Simulation summary

| Formula | Symmetry | System | Method | Remark | Result |
|---|---|---|---|---|---|
| Li$_2$InSb | #123 | (001) in-plane biaxial strain of +0.8% | SCAN | doubtful: the k-mesh, or the interpolation on it, may be too coarse | strain energy 0.007 meV per atom; direction-averaged in-plane stress σ$_{ip}$ (positive for tension) 0.388 GPa |
| rock-salt PbTe | Fm-3m | +2.4% uniaxial strain along [001], other dimensions held | GFN1-xTB (tight binding) | - | strain energy 15.99 meV per atom; stress along the uniaxial loading direction (positive for tension) 6.750 GPa |
| KNaF$_2$ | #166 | strained +6.75% in shear between [11$\bar{2}$0] and [0001] | PBE | - | strain energy 5.089 meV per atom; tangential stress 1.619 GPa |
| CrPb2O5 | C2/m | +0.8% uniaxial strain along [100] | PET-MAD-S 1.6 (machine-learned potential) | - | strain energy 0.210 meV per atom; stress along the uniaxial loading direction (positive for tension) 0.525 GPa |
| LiBS$_2$ | #156 | under uniaxial strain of -1% in the [0001] direction | SevenNet-l3i5 (machine-learned potential) | - | strain energy 0.614 meV per atom; stress along the uniaxial loading direction (positive for tension) -1.310 GPa |
| double perovskite Cs2AgAsCl6 | Fm-3m | +2.4% uniaxial strain along [001] | PBEsol | - | strain energy 2.201 meV per atom; stress along the uniaxial loading direction (positive for tension) 1.016 GPa |
| GaN | - | (0001) in-plane biaxial strain of -0.5% | GFN1-xTB (tight binding) | - | strain energy 0.425 meV per atom; direction-averaged in-plane stress σ$_{ip}$ (positive for tension) -1.067 GPa |
| Ga$_3$AlO$_6$ | #146 | (0001) in-plane biaxial strain of -1% | GFN1-xTB (tight binding) | - | strain energy 1.952 meV per atom; direction-averaged in-plane stress σ$_{ip}$ (positive for tension) -3.094 GPa |
| Bi$_2$Te$_3$ | #166 | (0001) in-plane biaxial strain of -0.75% | GFN1-xTB (tight binding) | - | strain energy 0.441 meV per atom; direction-averaged in-plane stress σ$_{ip}$ (positive for tension) -0.318 GPa |
| WMoO6 | - | sheet, -1.5% biaxial strain in its plane | PBEsol | - | strain energy 6.898 meV per atom; average in-plane stress (tensile positive) -3.698 N/m |
| TiO2-II | Pbcn | +1.2% biaxial strain in the (010) plane | Buckingham (force field) | - | strain energy 3.364 meV per atom; direction-averaged in-plane stress σ$_{ip}$ (positive for tension) 4.440 GPa |
| ZnCd3Te4 | P-43m | -2.4% uniaxial strain along [110] | bond-order (force field) | - | strain energy 2.896 meV per atom; stress along the uniaxial loading direction (positive for tension) -1.179 GPa |
| 4H-SiC | - | ε$_{biax}$ = -4.5% in the (0001) plane, all other strains zero | PBEsol | - | strain energy 88.53 meV per atom; direction-averaged in-plane stress σ$_{ip}$ (positive for tension) -33.40 GPa |
| CdPbSSe | #160 | (11$\bar{2}$0) in-plane biaxial strain of +1.5% | PET-OMAD-S (machine-learned potential) | - | strain energy 2.876 meV per atom; direction-averaged in-plane stress σ$_{ip}$ (positive for tension) 1.250 GPa |
| Ge$_3$Br$_2$I$_4$ | #164 | (0001) in-plane biaxial strain of -1% | optB88-vdW | - | strain energy 1.037 meV per atom; direction-averaged in-plane stress σ$_{ip}$ (positive for tension) -0.469 GPa |
| dhcp Pd | - | (0001) in-plane biaxial strain of +3% | GFN1-xTB (tight binding) | - | strain energy 8.254 meV per atom; direction-averaged in-plane stress σ$_{ip}$ (positive for tension) 2.734 GPa |
| SnSiGe$_2$ | #8 | uniaxial ε_[100] = +2%, ε$_⊥$ = 0 | GFN1-xTB (tight binding) | - | strain energy 3.639 meV per atom; stress along the uniaxial loading direction (positive for tension) 2.254 GPa |
| antifluorite Na2S | Fm-3m | -0.8% biaxial strain in the (001) plane | r2SCAN | - | strain energy 0.854 meV per atom; direction-averaged in-plane stress σ$_{ip}$ (positive for tension) -0.605 GPa |
| Mg$_2$GeSiO$_6$ | #146 | (0001) in-plane biaxial strain of -1% | SevenNet-0 (machine-learned potential) | - | strain energy 2.766 meV per atom; direction-averaged in-plane stress σ$_{ip}$ (positive for tension) -4.704 GPa |
| SnGe | #51 | strained +1.5% in shear between [100] and [010] | PBE | - | strain energy 0.426 meV per atom; tangential stress 0.297 GPa |
| WMoS$_3$Se | #156 | (0001) in-plane biaxial strain of -0.5% | SevenNet-l3i5+D3(BJ) (machine-learned potential) | - | strain energy 0.713 meV per atom; direction-averaged in-plane stress σ$_{ip}$ (positive for tension) -1.280 GPa |
| In$_3$PSb$_2$ | #44 | under uniaxial strain of -1.5% in the [100] direction | revPBE | - | strain energy 1.665 meV per atom; stress along the uniaxial loading direction (positive for tension) -0.923 GPa |
| Ba$_4$SbNbS$_8$ | #12 | under uniaxial strain of -2.4% in the [010] direction | SevenNet-l3i5 (machine-learned potential) | - | strain energy 3.426 meV per atom; stress along the uniaxial loading direction (positive for tension) -1.723 GPa |
| FeB$_2$ | #191 | uniaxial ε_[0001] = +2.4%, ε$_⊥$ = 0 | CHGNet 0.3.0 (machine-learned potential) | - | strain energy 2.684 meV per atom; stress along the uniaxial loading direction (positive for tension) 4.228 GPa |